When HfZr2C2N (space group P3m1) is calculated with PET-OMAD-S (machine-learned potential), the cell volume per atom is 12.3 A^3/atom.